Computed values

| compound | system | method | remark | result |
|---|---|---|---|---|
| V_O carrying 2 extra F atoms near the Al₂O₃/Al₀.₂₅Ga₀.₇₅N(0001) heterointerface | interface 1 between Al₀.₂₅Ga₀.₇₅N (Ga face, (0001)) and amorphous Al₂O₃, 0.8 Å into the Al₂O₃ | HSE06 | one site in one model; a nearby site is lower; a lower state of another sort isn't counted; a lower structure may be missing; not checked against measurements | passivation reaction energy (negative if exothermic) exchanging atoms with F2 molecules (Fermi level at mid-gap of Al0.25Ga0.75N) -7.40 eV; passivation reaction energy (negative if exothermic) from 2 HF, releasing H2 (Fermi level at mid-gap of Al0.25Ga0.75N) -1.59 eV |
| regular Sn-Al bond with added 2 F near the interface of amorphous Al2O3 on SnO(001) | 0.7 angstroms inside the SnO from interface 1 | r2SCAN+rVV10 | one site in one model; not checked against measurements | passivation reaction energy (negative if exothermic) exchanging atoms with F2 molecules (Fermi level at mid-gap of SnO) -7.49 eV; passivation reaction energy (negative if exothermic) from 2 HF, releasing H2 (Fermi level at mid-gap of SnO) -1.86 eV |
| an O vacancy with added F near the interface of amorphous ZrO2 on amorphous Al2O3 | 0.1 Å into the amorphous Al2O3 from interface 1 | r2SCAN | one site in one model; includes a wider rearrangement of the stack; a lower structure may be missing; not checked against measurements | passivation reaction energy (negative if exothermic) exchanging atoms with F2 molecules (Fermi level at mid-gap of amorphous ZrO2) -4.56 eV; passivation reaction energy (negative if exothermic) from HF, releasing 1/2 H2 (Fermi level at mid-gap of amorphous ZrO2) -1.74 eV |
| N on O's site with added F near the interface of amorphous SiO2 on amorphous InGaZnO4 | 1.3 Å into the amorphous InGaZnO4 from interface 1 | HISS | one site in one model; includes a wider rearrangement of the stack; a lower state of another sort isn't counted; an unsure charge correction; its depth differs with its charge; not checked against measurements | passivation reaction energy (negative if exothermic) exchanging atoms with F2 molecules (Fermi level at mid-gap of amorphous InGaZnO4) -3.46 eV; passivation reaction energy (negative if exothermic) from HF, releasing 1/2 H2 (Fermi level at mid-gap of amorphous InGaZnO4) -0.42 eV |
| O-vacancy–2F complex near the interface of an amorphous HfO₂ overlayer on monolayer MoS₂ | a-HfO₂ side of interface 1, d = 1.1 Å | r2SCAN+rVV10 | one site in one model; the defect moves or rebonds away from this site; a lower structure may be missing; not checked against measurements | passivation reaction energy (negative if exothermic) exchanging atoms with F2 molecules (Fermi level at mid-gap of monolayer MoS2) -6.89 eV; passivation reaction energy (negative if exothermic) from 2 HF, releasing H2 (Fermi level at mid-gap of monolayer MoS2) -1.26 eV |
| an O vacancy with added 2 F near the interface of monoclinic HfO2(001) on amorphous SiO2 | 0.6 Å into the amorphous SiO2 from interface 1 | HSE06 | one site in one model; not checked against measurements | passivation reaction energy (negative if exothermic) exchanging atoms with F2 molecules (Fermi level at mid-gap of monoclinic HfO2) -6.76 eV; passivation reaction energy (negative if exothermic) from 2 HF, releasing H2 (Fermi level at mid-gap of monoclinic HfO2) -0.95 eV |
| O-deficient site (V_O) with 2 F added, close to the a-Al₂O₃/a-SiO₂ interface | a-SiO₂ side of interface 1, d = 1.7 Å | r2SCAN | one site in one model; includes a wider rearrangement of the stack; not checked against measurements | passivation reaction energy (negative if exothermic) exchanging atoms with F2 molecules (Fermi level at mid-gap of amorphous Al2O3) -9.62 eV; passivation reaction energy (negative if exothermic) from 2 HF, releasing H2 (Fermi level at mid-gap of amorphous Al2O3) -3.99 eV |
| an O vacancy with added F near the interface of SiO2 on the polar faces of 4H-SiC | 2.6 Å into the amorphous SiO2 from interface 1, the Si face, (0001), of 4H-SiC against SiO2 | HSE06 | one site in one model; not checked against measurements | passivation reaction energy (negative if exothermic) exchanging atoms with F2 molecules (Fermi level at mid-gap of 4H-SiC) -4.15 eV; passivation reaction energy (negative if exothermic) from HF, releasing 1/2 H2 (Fermi level at mid-gap of 4H-SiC) -1.24 eV |